DFT results

Task: estimate the HSE result for V_O–N complex near the a-HfO₂/a-In₃GaZn₂O₈ interface (0.0 Å into the amorphous HfO2 from interface 2) (remark: one site in one model; the glass itself may hold the carrier; a nearby site is lower; a lower state of another sort isn't counted; includes a wider rearrangement of the stack; this method missed its lab check).
Answer: defect level (+5/+4) above EV of a-In₃GaZn₂O₈ 0.61 eV